Calculated properties

With PBEsol, we obtain for the point defect Gd_Nb in NbS (space group P3m1, trigonal) (on 1 of 18 sublattice sites) an a-axis length of 3.286 Å, a length of lattice vector c of 3.304 Å, an avg. dopant–NN distance (6 neighbors) of 2.592 Å and a volumetric strain based on volume per atom of 1.864 %.
Calculations on Sr₂Ir₂CuSi₃ (space group Amm2, orthorhombic) with r²SCAN yield an a-axis length of 4.157 Å, a unit-cell edge length b of 4.247 Å and a length of lattice vector c of 17.14 Å.
With PBEsol, we obtain for LiIr2AgO6 (space group R3) an a-axis length of 5.290 Å and a length of lattice vector c of 13.08 Å.
With r²SCAN, we obtain for Sn6S2SeTe3 (space group C2/m) (remark: doubtful: the cell's symmetry or starting geometry may have kept it from a lower structure) an a-axis length of 7.525 Å, a unit-cell edge length b of 12.99 Å and a length of lattice vector c of 7.476 Å.